r²SCAN predicts that an O atom (bonded to 1 Ga and 2 Zn; 3.00 Å from the defect) at interstitial H (charge -1; as H on metal; nearest metals Ga at 1.6 Å, Zn at 2.0 Å, Ga at 2.8 Å, In at 3.0 Å and Ga at 3.3 Å) in amorphous InGaZnO4 (remark: not checked against measurements; a learned potential made the glass; usually not the lowest form at this charge; includes a lasting rearrangement of the glass; without the cell's charged background, about 0.2 eV higher per unit of positive charge; with the core hole its sign may differ) has an initial-state O 1s binding energy relative to the average for oxygen in the defect-free film of -0.26 eV and a defect-induced initial-state shift in the O 1s binding energy of the same atom of 0.12 eV.
r²SCAN gives an O atom (bonded to 3 In; 3.39 Å from the defect) at an O vacancy holding one H (charge -1; as H on metal; the missing O was bonded to 4 In; nearest metals In at 1.9 Å, In at 2.0 Å, In at 2.3 Å, In at 2.3 Å and Ga at 3.5 Å) in amorphous mixed oxide of indium, gallium and zinc in the atomic proportions 3:1:2 (remark: not checked against measurements; a learned potential made the glass; metals trap two of the electrons, and in HSE06 such forms are almost never as stable as charge +1; without the cell's charged background, about 0.2 eV higher per unit of positive charge; with the core hole its sign may differ) an initial-state O 1s binding energy relative to the average for oxygen in the defect-free film of -0.14 eV and a defect-induced initial-state shift in the O 1s binding energy of the same atom of -0.07 eV.
r²SCAN gives an O atom (bonded to 2 In, 1 Ga and 1 Zn; 2.77 Å from the defect) at interstitial H (charge -1; as H on metal; nearest metals In at 1.9 Å, In at 2.0 Å, In at 2.8 Å, In at 3.1 Å and In at 3.4 Å) in amorphous mixed oxide of indium, gallium and zinc in the atomic proportions 2:2:1 (remark: not checked against measurements; a learned potential made the glass; usually not the lowest form at this charge; without the cell's charged background, about 0.2 eV higher per unit of positive charge; with the core hole its sign may differ) an initial-state O 1s binding energy relative to the average for oxygen in the defect-free film of -0.06 eV and a defect-induced initial-state shift in the O 1s binding energy of the same atom of -0.03 eV.
r²SCAN predicts that an O atom (neighbours Ga at 1.85 Å (which has 4 O), In at 2.03 Å (5 O), In at 2.18 Å (5 O); 2.85 Å from the defect) at an O vacancy holding one H (charge +1; as H on metal; the missing O was bonded to 3 In; nearest metals In at 2.1 Å, In at 2.3 Å, In at 2.6 Å, In at 2.9 Å and In at 3.3 Å) in amorphous In-Ga-Zn oxide (In:Ga:Zn = 5:1:6) (remark: not checked against measurements; a learned potential made the glass; without the cell's charged background, about 0.2 eV higher per unit of positive charge; with the core hole its sign may differ) has an initial-state O 1s binding energy relative to the average for oxygen in the defect-free film of 0.18 eV and a defect-induced initial-state shift in the O 1s binding energy of the same atom of 0.44 eV.
r²SCAN gives an O atom (bonded to 2 In, 1 Ga and 1 Zn; 2.78 Å from the defect) at interstitial H (charge +1; as a hydroxyl; nearest metals Zn at 2.3 Å, In at 2.4 Å, Ga at 2.5 Å, Zn at 2.7 Å and In at 3.0 Å) in amorphous mixed oxide of indium, gallium and zinc in the atomic proportions 4:2:3 (remark: not checked against measurements; a learned potential made the glass; includes a lasting rearrangement of the glass; without the cell's charged background, about 0.2 eV higher per unit of positive charge; with the core hole its sign may differ) an initial-state O 1s binding energy relative to the average for oxygen in the defect-free film of -0.09 eV and a defect-induced initial-state shift in the O 1s binding energy of the same atom of 0.00 eV.
r²SCAN gives an O atom (neighbours Zn at 1.99 Å (which has 4 O), In at 2.13 Å (5 O), In at 2.15 Å (5 O), In at 2.19 Å (5 O); 2.43 Å from the defect) at an O vacancy holding one H (charge +1; as H on metal; the missing O was bonded to 3 In and 1 Zn; nearest metals In at 2.0 Å, In at 2.4 Å, In at 2.5 Å, Zn at 2.9 Å and In at 3.4 Å) in amorphous In-Ga-Zn oxide (In:Ga:Zn = 5:1:3) (remark: not checked against measurements; a learned potential made the glass; the structure isn't a minimum in HSE06; without the cell's charged background, about 0.2 eV higher per unit of positive charge; with the core hole its sign may differ) an initial-state O 1s binding energy relative to the average for oxygen in the defect-free film of 0.27 eV and a defect-induced initial-state shift in the O 1s binding energy of the same atom of 0.33 eV.
r²SCAN predicts that an O atom (bonded to 3 In; 2.62 Å from the defect) at an O vacancy (charge +2; the missing O was bonded to 4 In; nearest metals In at 2.2 Å, In at 2.5 Å, In at 2.9 Å, In at 3.0 Å and In at 3.6 Å) in amorphous In2O3 (remark: not checked against measurements; a learned potential made the glass; without the cell's charged background, about 0.2 eV higher per unit of positive charge; with the core hole its sign may differ) has an initial-state O 1s binding energy relative to the average for oxygen in the defect-free film of 0.12 eV and a defect-induced initial-state shift in the O 1s binding energy of the same atom of 0.17 eV.
r²SCAN predicts that an O atom (bonded to 1 In and 2 Ga; 2.18 Å from the defect) at interstitial H (charge +1; as a hydroxyl; nearest metals Ga at 2.4 Å, Zn at 2.5 Å, Ga at 2.9 Å, In at 3.0 Å and In at 3.0 Å) in amorphous mixed oxide of indium, gallium and zinc in the atomic proportions 1:3:2 (remark: not checked against measurements; a learned potential made the glass; without the cell's charged background, about 0.2 eV higher per unit of positive charge; with the core hole its sign may differ) has an initial-state O 1s binding energy relative to the average for oxygen in the defect-free film of 0.44 eV and a defect-induced initial-state shift in the O 1s binding energy of the same atom of 0.28 eV.
r²SCAN predicts that an O atom (bonded to 4 In; 2.48 Å from the defect) at an O vacancy (charge +2; the missing O was bonded to 4 In; nearest metals In at 2.0 Å, In at 2.2 Å, In at 2.3 Å, In at 3.0 Å and Ga at 3.2 Å) in amorphous In-Ga-O with In:Ga = 3:1 (remark: not checked against measurements; a learned potential made the glass; without the cell's charged background, about 0.2 eV higher per unit of positive charge; with the core hole its sign may differ) has an initial-state O 1s binding energy relative to the average for oxygen in the defect-free film of 0.52 eV and a defect-induced initial-state shift in the O 1s binding energy of the same atom of 0.67 eV.
r²SCAN gives an O atom (bonded to 2 In and 1 Ga; 2.94 Å from the defect) at interstitial H (charge -1; as H on metal; nearest metals Ga at 1.6 Å, Ga at 2.5 Å, Ga at 2.5 Å, In at 2.9 Å and Ga at 3.2 Å) in amorphous In-Ga oxide (In:Ga = 1:1) (remark: not checked against measurements; a learned potential made the glass; usually not the lowest form at this charge; without the cell's charged background, about 0.2 eV higher per unit of positive charge; with the core hole its sign may differ) an initial-state O 1s binding energy relative to the average for oxygen in the defect-free film of -0.15 eV and a defect-induced initial-state shift in the O 1s binding energy of the same atom of 0.11 eV.
r²SCAN predicts that an O atom (bonded to 1 Ga and 2 Zn; 3.87 Å from the defect) at an O vacancy (charge +2; the missing O was bonded to 4 Zn; nearest metals Zn at 2.0 Å, Zn at 2.1 Å, Zn at 2.2 Å, Zn at 2.8 Å and Zn at 3.3 Å) in amorphous mixed oxide of indium, gallium and zinc in the atomic proportions 1:1:4 (remark: not checked against measurements; a learned potential made the glass; without the cell's charged background, about 0.2 eV higher per unit of positive charge; with the core hole its sign may differ) has an initial-state O 1s binding energy relative to the average for oxygen in the defect-free film of -0.55 eV and a defect-induced initial-state shift in the O 1s binding energy of the same atom of -0.01 eV.
r²SCAN gives an O atom (bonded to 3 In; 1.34 Å from the defect) at interstitial H (charge -1; as a hydroxyl; nearest metals In at 2.7 Å, In at 2.8 Å, In at 2.8 Å, In at 2.8 Å and In at 2.9 Å) in amorphous In-Zn-O with In:Zn = 5:1 (remark: not checked against measurements; a learned potential made the glass; metals trap two of the electrons, and in HSE06 such forms are almost never as stable as charge +1; includes a lasting rearrangement of the glass; without the cell's charged background, about 0.2 eV higher per unit of positive charge; with the core hole its sign may differ) an initial-state O 1s binding energy relative to the average for oxygen in the defect-free film of 0.08 eV and a defect-induced initial-state shift in the O 1s binding energy of the same atom of 0.31 eV.